Computed values

HSE06 ΔSCF on r2SCAN+rVV10 geometries run on bare In0.5Ga0.5As(110), surface As atom (bonded to 2 Ga and In, and to C of the adsorbate; 0.4 Å below the adsorbate-free surface's top heavy atom) beside intact adsorbed hexafluoroacetylacetone (enol), coverage 0.69 per nm² (remark: its lab check passed, but had no case like this; the alloy is an ordered stand-in) finished: ΔEB(As 3d5/2) relative to the substrate line = 0.77 eV